DFT results

When the reaction Zr(CH3)2Cp2* → Zr(CH3)2(Cp)* + (Cp)* on Al-terminated D023-ZrAl3(110) is calculated with harmonic transition-state theory on RPBE//rev-vdW-DF2 (remark: the barrier may be far too high, as the path may not begin at the reactant's lowest pose; the saddle is mainly another motion than the bond's breaking), the common logarithm of the rate constant of the back reaction in s⁻¹ per site, at 300 °C and unit coverages is -5.3 and the log10 of the reactive sticking coefficient at 300 °C is -22.5. When the reaction Ir(CH2CHCHCH2)(Cp)* + O* → Ir(cyclo[CCHCHCHCH])(CH2CHCHCH2)* + OH* on Ir(211) is calculated with harmonic transition-state theory on optB88-vdW//rev-vdW-DF2 (remark: the same calculation in rev-vdW-DF2 missed its lab check on barriers; an adsorbate's ring lies on the surface, and has nearly left its metal; the barrier may be far too high, as the path may not begin at the reactant's lowest pose), the common logarithm of the rate constant of the back reaction in s⁻¹ per site, at 300 °C and unit coverages is -11.2. We ran harmonic transition-state theory on r2SCAN+rVV10//rev-vdW-DF2 on the reaction SiH4* → SiH3* + H* on Si-terminated CoSi2(111) precovered with 6.3 CH2CHCH2 per nm² (1.12 nm² cell) (remark: the same calculation in rev-vdW-DF2 missed its lab check on clean surfaces' barriers; the surface itself rearranges; the layer rearranges into a higher form than its reference, and a lower one may exist; the barrier may be too high, as the path starts above the reactants' lowest state; the search may have missed a lower arrangement of the layer; the barrier may be too low, as DFT didn't follow the whole path) and found that its common logarithm of the rate constant of the back reaction in s⁻¹ per site, at 300 °C and unit coverages is -4.7. We ran harmonic transition-state theory on optB88-vdW//rev-vdW-DF2 on the reaction Ru(PhEt)* + O* → Ru(cyclo[C(CHCH3)CHCHCHCHCH])* + OH* on Ru(10-11) (PhEt: ethylbenzene) (remark: the same calculation in rev-vdW-DF2 missed its lab check on barriers; an adsorbate's ring lies on the surface, and has nearly left its metal; the barrier may be too low, as DFT didn't follow the whole path) and found that its common logarithm of the rate constant of the back reaction in s⁻¹ per site, at 300 °C and unit coverages is 2.1. We ran harmonic transition-state theory on r2SCAN+rVV10//rev-vdW-DF2 on the reaction MoCp2Cl2* + Al(CH3)2* → MoCp2Cl* + Al(CH3)2Cl* on Mo(110) (remark: the same calculation in rev-vdW-DF2 missed its lab check on barriers; an adsorbate's ring lies on the surface, and has nearly left its metal; only an estimate, as no saddle converged) and found that its common logarithm of the rate constant of the back reaction in s⁻¹ per site, at 300 °C and unit coverages is -23.7. When the dissociation of adsorbed SiH3CH3 into adsorbed CH3 and SiH3 on Si-terminated NbSi2(10-12) with 6.5 preadsorbed Br atoms per nm² (A = 1.53 nm²) is calculated with harmonic transition-state theory on rev-vdW-DF2 (remark: this method missed its lab check on clean surfaces' barriers; the surface itself rearranges; the layer rearranges into a higher form than its reference, and a lower one may exist), the common logarithm of the rate constant of the back reaction in s⁻¹ per site, at 300 °C and unit coverages is -0.5 and the log10(reaction probability per collision from the gas) at 300 °C, site blocking by the layer ignored is -17.1. We ran harmonic transition-state theory on optB88-vdW//rev-vdW-DF2 on the reaction NH* → H* + N* on Al/Co-terminated CoAl(110) precovered with 6.6 Al(CH3) per nm² (A = 0.91 nm²) (remark: the same calculation in rev-vdW-DF2 missed its lab check on clean surfaces' barriers; the barrier may be too high, as the path starts above the reactants' lowest state; the layer rearranges into a higher form than its reference, and a lower one may exist) and found that its common logarithm of the rate constant of the back reaction in s⁻¹ per site, at 300 °C and unit coverages is 0.0. When the reaction SiFI3* → SiI3* + F* on Si/Ti-terminated C54-TiSi2(131) (axes a < b < c) is calculated with harmonic transition-state theory on r2SCAN+rVV10//rev-vdW-DF2 (remark: the same calculation in rev-vdW-DF2 missed its lab check on barriers; the path may rise further; it probably has a faster way to split; only an estimate, as no saddle converged), the common logarithm of the rate constant of the back reaction in s⁻¹ per site, at 300 °C and unit coverages is -3.2 and the log10 of the reactive sticking coefficient at 300 °C is 0.0. We ran harmonic transition-state theory on RPBE//rev-vdW-DF2 on the reaction HCHO* → HCO* + H* on Rh(111) precovered with 9.9 CO per nm² (1.01 nm² cell) (remark: the barrier may be too high, as the path starts above the reactants' lowest state) and found that its common logarithm of the rate constant of the back reaction in s⁻¹ per site, at 300 °C and unit coverages is 5.7. When the dissociation of adsorbed SiH2I2 into adsorbed SiH2I and I on Br-covered, Si-terminated tetragonal WSi2(112) (6.4 Br nm⁻²) (A = 1.24 nm²) is calculated with harmonic transition-state theory on rev-vdW-DF2 (remark: this method missed its lab check on clean surfaces' barriers; the surface itself rearranges; the layer rearranges into a higher form than its reference, and a lower one may exist; the layer has a lower arrangement that the search missed), the common logarithm of the rate constant of the back reaction in s⁻¹ per site, at 300 °C and unit coverages is -0.6. We ran harmonic transition-state theory on rev-vdW-DF2 on the elementary step SiH2I2(ads) → SiHI2(ads) + H(ads) on NiSi(111) terminated by both Ni and Si, at a 1-dimethylamino-2-propoxide precoverage of 1.9 nm⁻² (1.54 nm² cell, dmap: 1-dimethylamino-2-propoxide) (remark: this method missed its lab check on clean surfaces' barriers; the layer rearranges into a lower form than its reference; the layer has a lower arrangement that the search missed) and found that its common logarithm of the rate constant of the back reaction in s⁻¹ per site, at 300 °C and unit coverages is 3.0. When Al(CH3)3* ⟶ Al(CH3)2* + CH3* on Al/Sc-terminated Al3Sc(111) with a N(CH3)2 areal density of 4.3 per nm² (A = 1.16 nm²) is calculated with harmonic transition-state theory on optB88-vdW//rev-vdW-DF2 (remark: the same calculation in rev-vdW-DF2 missed its lab check on clean surfaces' barriers; the saddle has no imaginary mode on a rigid slab; the layer rearranges into a higher form than its reference, and a lower one may exist; the barrier may be too low, as DFT didn't follow the whole path), the common logarithm of the rate constant of the back reaction in s⁻¹ per site, at 300 °C and unit coverages is 1.2 and the log10(reaction probability per collision from the gas) at 300 °C, site blocking by the layer ignored is -9.9. We ran harmonic transition-state theory on optB88-vdW//rev-vdW-DF2 on the reaction SiH2I2* → SiH2I* + I* on Si/Ti-terminated Ti5Si3(0001) (remark: the same calculation in rev-vdW-DF2 missed its lab check on barriers; the program warned about an electronic state; it probably has a faster way to split) and found that its common logarithm of the rate constant of the back reaction in s⁻¹ per site, at 300 °C and unit coverages is -4.7 and its log10 of the reactive sticking coefficient at 300 °C is 0.0. When the dissociation of adsorbed CHCHCHCHC into adsorbed CCHCHCHC and H on the Al/Ru-terminated RuAl(110) surface is calculated with harmonic transition-state theory on RPBE//rev-vdW-DF2, the common logarithm of the rate constant of the back reaction in s⁻¹ per site, at 300 °C and unit coverages is 7.3. When the reaction Si2H6* → 2 SiH3* on Co/Si-terminated CoSi(100) precovered with 3.4 CH2CHCH2 per nm² (1.17 nm² cell) is calculated with harmonic transition-state theory on r2SCAN+rVV10//rev-vdW-DF2 (remark: the same calculation in rev-vdW-DF2 missed its lab check on clean surfaces' barriers; the layer rearranges into a higher form than its reference, and a lower one may exist; only an estimate, as no saddle converged; the slab's lower magnetic state isn't used), the common logarithm of the rate constant of the back reaction in s⁻¹ per site, at 300 °C and unit coverages is 1.9 and the log10(reaction probability per collision from the gas) at 300 °C, site blocking by the layer ignored is 0.0. We ran harmonic transition-state theory on RPBE//rev-vdW-DF2 on the surface reaction SiH2(CH3)2_ads → SiH(CH3)2_ads + H_ads on single-crystal Co(0001) (remark: it probably has a faster way to split; no saddle was found on the path; further bonds break past the saddle) and found that its common logarithm of the rate constant of the back reaction in s⁻¹ per site, at 300 °C and unit coverages is 4.2 and its log10 of the reactive sticking coefficient at 300 °C is -3.9. When the reaction Si2H6* → SiH3SiH2* + H* on Si-terminated PtSi(011) (axes b < a < c) precovered with 3.8 CH2CHCH2 per nm² (A = 1.58 nm²) is calculated with harmonic transition-state theory on RPBE//rev-vdW-DF2 (remark: the saddle has no imaginary mode on a rigid slab; the barrier may be too low, as DFT didn't follow the whole path), the common logarithm of the rate constant of the back reaction in s⁻¹ per site, at 300 °C and unit coverages is -3.8 and the log10(reaction probability per collision from the gas) at 300 °C, site blocking by the layer ignored is -17.0. When the dissociation of adsorbed Si3H8 into adsorbed SiH3SiHSiH3 and adsorbed H on the Si-terminated (011) surface of MnP-type RhSi (b < a < c setting) precovered with 8.8 Cl per nm² (A = 1.58 nm²) is calculated with harmonic transition-state theory on r2SCAN+rVV10//rev-vdW-DF2 (remark: the same calculation in rev-vdW-DF2 missed its lab check on clean surfaces' barriers; an adsorbed state may be short-lived; the barrier may be far too high, as the path may not begin at the reactant's lowest pose; the layer rearranges into a higher form than its reference, and a lower one may exist; the barrier may be too low, as DFT didn't follow the whole path), the common logarithm of the rate constant of the back reaction in s⁻¹ per site, at 300 °C and unit coverages is -6.4. When the elementary step Al(CH3)2Cl* → Al(CH3)2* + Cl* on NiAl(110) (Al/Ni termination, CH3 precoverage 7.5 nm⁻²) (A = 0.94 nm²) is calculated with harmonic transition-state theory on r2SCAN+rVV10//rev-vdW-DF2 (remark: the same calculation in rev-vdW-DF2 missed its lab check on clean surfaces' barriers; the layer rearranges into a higher form than its reference, and a lower one may exist; an adsorbed state may be short-lived; the layer has a lower arrangement that the search missed; the barrier may be far too high, as the path may not begin at the reactant's lowest pose), the common logarithm of the rate constant of the back reaction in s⁻¹ per site, at 300 °C and unit coverages is 3.9. When the decomposition of adsorbed Ta(NH2)I5 to adsorbed Ta(NH)I5 and adsorbed H on the nitrogen-terminated (10-11) face of ε-TaN is calculated with harmonic transition-state theory on optB88-vdW//rev-vdW-DF2 (remark: the same calculation in rev-vdW-DF2 missed its lab check on barriers; a pose with a barely broken bond is lower; only an estimate, as no saddle converged), the common logarithm of the rate constant of the back reaction in s⁻¹ per site, at 300 °C and unit coverages is 3.8.